Simulation summary

vacancy-ordered double perovskite Cs₂TeCl₆ was studied in r2SCAN, where its conduction-band effective mass equals 0.67 m0.